Simulation summary

[RPBE] Al3AsSb2 (P-4m2, no. 115), neutral arsenic monovacancy, 24-atom cell: computed HOMO-LUMO gap = 0.000 eV
[LDA] ordered SnS0.75Se1.25 (Pm, no. 6), sulfur-site bismuth (site 1 of 3), 1 in 6: computed HOMO-LUMO gap = 0.000 eV
[rev-vdW-DF2] SnSb2Te4 (R-3m, no. 166): computed HOMO-LUMO gap = 0.084 eV
[PBEsol] ZnAl2SnO6 (P-3m1, no. 164): computed HOMO-LUMO gap = 0.000 eV
[MS2] SnGe2N4 (Pm, no. 6), neutral germanium monovacancy (site 4 of 4), 28-atom cell: computed HOMO-LUMO gap = 0.000 eV
[PBEsol] GeSi5 (I-4m2, no. 119), neutral germanium monovacancy, 30-atom cell: computed HOMO-LUMO gap = 0.000 eV
[HSE06] ordered Mg0.75Zn0.25O (P2/m, no. 10), zinc-site copper, 1 in 4: computed HOMO-LUMO gap = 3.128 eV, M_tot per cell = 1 Bohr magnetons, largest atomic spin magnetic moment = 0.729 Bohr magnetons
[r2SCAN] 8H-SiC, carbon-site boron (site 1 of 4), 12.5% B: computed HOMO-LUMO gap = 0.000 eV